Simulation summary

MS0 gives PtZnAg2 (space group No. 99) a volume of 15.4 Å³ per atom.